Simulation summary

formula	system	method	remark	shortest bond from adsorbate Mg to surface Ge [Å]	shortest bond from adsorbate C to surface Ge [Å]	largest change in Mg-C bond length on adsorption [Å]	largest change in C-C bond length on adsorption [Å]	largest change in C-H bond length on adsorption [Å]
MgCp2 adsorbed on bare Ge(100), with buckled dimers (p(2×2))	coverage 0.78 per nm², intact	r²SCAN+rVV10	partly dissociated, with a bond stretched by over 18%	2.57	2.13	1.487	-0.045	0.010